At the RPBE//r2SCAN+rVV10 level, the etch step (*O)3SiF + CH2F2(g) → (*O)2SiF2 + *OCH2F (CH2F2 breaking the Si-O back bond) on noncrystalline SiO2 surface with 4.1 OH per 100 Å² (central Si with r(Si–F) = 1.58 Å and r(Si–O) = 1.60, 1.61, 1.63 Å before reaction, scissile bond 1.63 Å, A_cell = 1.45 nm²) (remark: r2SCAN+rVV10 missed its lab check on barriers; a lower path may exist; one patch of a glass that a learned potential made; one site of one small amorphous model; the reference surface relaxed to a lower form; the surface is metastable, as it has a lower form) shows an E_act (adsorbed reactants → TS) of 2.80 eV, a ΔE‡ measured from the separated reactants of 2.89 eV, a reverse barrier of 3.78 eV and an overall activation barrier ΔE‡ (largest uphill difference between any state and a subsequent one) of 2.89 eV.

At the r2SCAN+rVV10 level, the reaction Si-H* + SiH3Cl → Si-SiH2Cl* + H2 on H-capped silicon (100)-(2×1) surface, one H on each atom of the dimers (surface cell area 1.18 nm²) (remark: this method missed its lab check on barriers) shows a surface reaction barrier starting from the adsorbed state of 2.02 eV and a transition-state energy referenced to the reactants at infinite separation of 1.76 eV.

At the HSE06-D3(BJ)//r2SCAN+rVV10 level, the reaction Mo(NMe2)3* + H2 → MoH(NMe2)2* + HNMe2 on amorphous Si3N4 with 4.3 NH2 and 4.3 NH per nm², carrying the product of N-H* + Mo(NMe2)4 → N-Mo(NMe2)3* + HNMe2 (1.16 nm² cell) (remark: not checked against measurements; its edge-sharing tetrahedra may be unusually reactive; one patch of a glass that a learned potential made; the reference surface relaxed to a lower form; the slab has a lower form) shows a surface reaction barrier starting from the adsorbed state of 0.91 eV, a transition-state energy referenced to the reactants at infinite separation of 1.00 eV and an energy of the separated products relative to the separated reactants, with surface annealing of 0.76 eV.

At the ωB97M-V//r2SCAN+rVV10 level, the reaction SnCl4 → SnCl3* + Cl* on non-crystalline Al2O3 with 7.2 surface OH groups per square nanometer (surface cell area 1.11 nm²) (remark: r2SCAN+rVV10 missed its lab check on barriers; one patch of a glass that a learned potential made; other bonds change too; the slab has a lower form) shows a surface reaction barrier starting from the adsorbed state of 0.60 eV and a transition-state energy referenced to the reactants at infinite separation of -1.04 eV.

At the HSE06-D3(BJ)//r2SCAN+rVV10 level, the reaction Si2H6(g) → Si2H5* + H* (dissociative adsorption) at the two atoms of one dimer (bare Si and bare Si) on clean Si0.5Ge0.5(001)-2×1 (2.46 nm² cell) (remark: r2SCAN+rVV10 missed its lab check on barriers; one random arrangement of the alloy) shows a barrier height referenced to the adsorbed state of 0.33 eV, an apparent barrier referenced to separated reactants of -0.50 eV, a reverse barrier of 2.08 eV and an E_a,overall (largest energy increase from any state to a later one) of 0.33 eV.

According to r2SCAN+rVV10, the etch step *RuOF2 + *F → RuOF3(g) (the Ru is an adatom, and takes F from the terrace) on Ru(0001) with its terrace covered by 1.0 F per nm² (1.01 nm² supercell) (remark: not checked against measurements; a structure isn't fully relaxed) has an energy barrier of 0.61 eV and a reverse reaction barrier with an intermediate as the initial state of 0.21 eV.

According to ωB97M-V//r2SCAN+rVV10, the etch step *GaCl2 + *N + HF(g) + H2O(g) → *GaCl2-F + *N-H + H2O(g) (HF splitting its H-F bond over GaCl2 and N, with H2O as the proton's relay) on GaN(0001), with three Cl for every four top Ga atoms (1.05 nm² supercell) (remark: not checked against measurements; a higher saddle may lie on the way; other bonds change too; the polar slab has an unscreened field; the saddle covers only a later part of the step) has an E(TS) − E(adsorbed state) of 2.46 eV and an energy of the TS referenced to the separated reactants of 0.89 eV.

According to optB88-vdW//r2SCAN+rVV10, the reaction OctPO3H2 → C8H18O3P* + H* (by O-H scission; OctPO3H2 = octylphosphonic acid) on bare copper(111) (surface cell area 1.48 nm²) (remark: r2SCAN+rVV10 missed its lab check on barriers; crowded by its periodic images) has a surface reaction barrier starting from the adsorbed state of 0.79 eV and a transition-state energy referenced to the reactants at infinite separation of -0.90 eV.

According to r2SCAN+rVV10, the reaction O-H* + RuO4 → O-RuO3(OH)* on non-crystalline HfO2 with 6.7 surface OH groups per square nanometer (surface cell area 1.19 nm²) (remark: this method missed its lab check on barriers; a structure isn't fully relaxed; one patch of a glass that a learned potential made) has a surface reaction barrier starting from the adsorbed state of 1.33 eV.

According to r2SCAN+rVV10, the reaction SiMe3(NMe2) → C5H14NSi* + H* (by C-H scission; SiMe3(NMe2) = (dimethylamino)trimethylsilane) on bare tungsten(110) (surface cell area 1.13 nm²) (remark: this method missed its lab check on barriers) has a surface reaction barrier starting from the adsorbed state of 0.32 eV and a transition-state energy referenced to the reactants at infinite separation of -1.06 eV.

According to PBE0-D3(BJ) on r2SCAN+rVV10 geometries, the reaction Si-C + H2O → Si-OH + H-C of one molecule with one Si-C bond in hydrogenated amorphous silicon carbide (a-SiC:H, 42 at.% H, Si40C44H60 cell) (for the bond with the lowest-lying transition state identified) (remark: barely checked against measurements; the glass is a bond-switching model; probably about 0.2 eV too low, to judge by coupled cluster on molecules) has a reaction barrier measured from the molecule's most stable state beside the bond of 0.97 eV.

At the ωB97M-V//r2SCAN+rVV10 level, the ligand transfer F* + AlCl(CH3)2 → CH3* + AlFCl(CH3), which hands CH3 to a top Al atom (originally bonded to 4 F and 2 O) on amorphous AlOF (1.39 nm² cell) (remark: r2SCAN+rVV10 missed its lab check on barriers; a higher saddle may lie on the way; a lower path may exist; one site of one small amorphous model; other bonds change too; the barrier may be largely the molecule's release from another site; the starting site has a lower form) shows an E(TS) − E(adsorbed state) of 1.99 eV.

According to rev-vdW-DF2//r2SCAN+rVV10, the reaction O-H* + HfCp(NMe2)3 → O-Hf(C5H5)(NMe2)2* + HNMe2 (first ligand exchange) on hydroxylated monoclinic ZrO2(001), with 7.5 bridging OH per nm² (cell area 1.07 nm²) (remark: r2SCAN+rVV10 missed its lab check on barriers; crowded by its periodic images) has an E_act (adsorbed reactants → TS) of 0.15 eV, an E(TS) − E(separated reactants) of -0.82 eV and a transition-state energy relative to the adsorbed products of 0.53 eV.

According to HSE06-D3(BJ)//r2SCAN+rVV10, the reaction SiH4(g) → SiH3* + H* (dissociative adsorption) at neighbouring atoms of two dimers in one row (bare Ge and bare Ge) on unpassivated, adsorbate-free Ge(001) surface, 2×1 (2.56 nm² supercell) (remark: r2SCAN+rVV10 missed its lab check on barriers; a lower path may exist) has a barrier height referenced to the adsorbed state of 0.73 eV, an apparent barrier referenced to separated reactants of 0.25 eV, a reverse barrier of 1.61 eV and an E_a,overall (largest energy increase from any state to a later one) of 0.73 eV.

According to RPBE//r2SCAN+rVV10, the etch step CH3Cl(g) → CH3 (on 1 Pt) + Cl (on 3 Pt) (CH3Cl breaking its C-Cl bond) on adsorbate-free Pt(111) (1.07 nm² supercell) (remark: not checked against measurements; its electronic state is in doubt) has an E(TS) − E(adsorbed state) of 1.44 eV, an energy of the TS referenced to the separated reactants of 1.65 eV, a reverse barrier of 1.85 eV and an E_a,overall (largest rise from any state to a later one) of 1.65 eV.

According to HSE06-D3(BJ)//r2SCAN+rVV10, the reaction MoF6 → MoF5* + F* (with one of the surface's O pulled off it and onto the Mo in the product's settled form) on non-crystalline Ta2O5 with 4.7 surface OH groups per square nanometer (surface cell area 1.27 nm²) (remark: r2SCAN+rVV10 missed its lab check on barriers; includes a surface proton's move; one patch of a glass that a learned potential made; the slab has a lower form) has a surface reaction barrier starting from the adsorbed state of 0.62 eV.